Calculated properties

Within MEAM (force field), B2 MnNi (uniaxially strained by +4.5% along [111]) (remark: without LO-TO splitting) is found to have a highest zone-center phonon of 318 cm-1.
Cd2Hg3Te5 (R3m) was studied in Stillinger-Weber (force field), where its volume equals 33.8 Å³/atom.
Within DFT-LDA, Mo9Ti2Ta (Immm) is found to have a density of states within about 0.4 eV of the Fermi level of 0.633 states/eV per atom.
Nb2TiCN2 (P-3m1) was studied in GGA-PBEsol, where its resistivity times mean free path, ρλ (in the basal plane) equals 6.494 10⁻¹⁶ Ω m², its resistivity times mean free path, ρλ (along c) equals 6.636 10⁻¹⁶ Ω m², its Poisson's ratio (Hill average) equals 0.242, its longitudinal speed of sound in a polycrystal equals 8.810 km/s, its transverse speed of sound in a polycrystal equals 5.137 km/s and its elastic Debye temperature equals 779.6 K.
Within GGA-PBEsol, WAlB4 (P6/mmm) is found to have a volume of 8.6 Å³/atom.
Within r²SCAN+D3(BJ)-ATM, CuPd3 (Pm-3m) is found to have a volume of 14.0 Å³/atom.
Within HSE, CSi3 (P-6m2) is found to have a lowest optical phonon at the zone centre (negative if imaginary) of 84.53 cm⁻¹.
MnCo2Sn3 (Cmmm) was studied in GGA-PBEsol, where its longitudinal speed of sound in a polycrystal equals 4.934 km/s, its transverse speed of sound in a polycrystal equals 2.677 km/s and its elastic Debye temperature equals 345.6 K.
Within HSE, InRh3Mg2 (Cmmm) (uniaxially strained by -2.25% along [100]) is found to have a density of states within about 0.2 eV of the Fermi level of 0.316 states/eV per atom, an energy relative to the unstrained cell of 4.643 meV/atom and a uniaxial stress, positive in tension of -4.441 GPa.
Within r²SCAN, Zn5CaS4Se2 (P3m1) (remark: without LO-TO splitting) is found to have a highest zone-center phonon of 342 cm-1.
Within r²SCAN, TiSc2SiC (P4/mmm) (using the Sc2TiGaC cell parameters) is found to have a density of states within about 0.2 eV of the Fermi level of 0.655 states/eV per atom.
Ta2NaCsO6 (Fm-3m) was studied in MGGAC, where its calculated band gap equals 2.66 eV.
Within PET-OMAD-S (machine-learned potential), TaMoRuPt (Pmmm) (remark: without LO-TO splitting) is found to have a highest zone-center phonon of 225 cm-1.
Within GGA-PBEsol, MgLi2TiSe4 (I-4) is found to have an elastic constant C33 of 41.59 GPa, an elastic constant C44 of 12.33 GPa, a highest zone-centre vibration of the computed cell of 344.8 cm⁻¹, a Poisson's ratio (Hill average) of 0.365, a longitudinal speed of sound in a polycrystal of 3.659 km/s and a transverse speed of sound in a polycrystal of 1.685 km/s.
Within GGA-PBEsol, NaSr2InI2Br4 (P1) is found to have a longitudinal speed of sound in a polycrystal of 2.475 km/s, a transverse speed of sound in a polycrystal of 1.106 km/s and an elastic Debye temperature of 110.5 K.
Within r²SCAN, Mg3Rb2CsH9 (R3m) is found to have a formation energy of -0.33 eV/atom.